- Ba2SrO3 (space group Immm): DFT (PBEsol) VRH shear modulus G 42.42 GPa, VRH Young's modulus 108.4 GPa, Poisson's ratio ν$_H$ in the Hill approximation 0.278, longitudinal sound velocity v$_l$ (polycrystalline) 4.854 km s⁻¹, isotropic aggregate V$_S$ 2.692 km s⁻¹, Θ$_D$ (elastic) 332.2 K
- NbAu$_2$Zn$_3$ intermetallic (space group P4/mmm, tetragonal), (1 1 0) face, 8.1 Å film: HSE06 hybrid DFT mean density of states in a window of roughly ±0.2 eV centred on E$_F$ 0.277 states/eV per atom
- CsIF (space group I4/mmm), (110) surface, 6.2 Å film: DFT (PBEsol) E$_{vac}$ − E$_{CBM}$ 2.88 eV
- CoAgAl2 (space group I-4m2), (100) surface, 5.5 Å film: DFT-LDA workfunction 4.66 eV
- V$_5$Te$_4$ (vanadium telluride) (space group I4/m, tetragonal): DFT (PBEsol) total magnetic moment per atom 0.04 Bohr magnetons per atom
- ScPd$_5$Zn$_4$ intermetallic (space group P4/mmm, tetragonal), (1 0 1) face, 9.3 Å film: DFT-LDA (remark: doubtful: it includes the strain energy of another functional's geometry) γ$_{surf}$ 2.01 J/m²
- ordered Rb$_{0.5}$Na$_{0.5}$PbAs(11$\bar{2}$0) slab (space group P3m1, trigonal), 10.7 Å film: HISS ionization potential 3.80 eV
- YAP (YAlO$_3$), Al-site Co (CoAl), 1 in 8: HSE06 hybrid DFT (remark: doubtful: two programs disagree under PBEsol) substitution energy E$_{sub}$ 4.99 eV